Computed values

1. Mo-Al compound MoAl₅ in P6₃22, #182, -1% [0001] uniaxial strain: EAM (force field) strain energy E_s 0.411 meV/atom, tension-positive uniaxial stress -0.786 GPa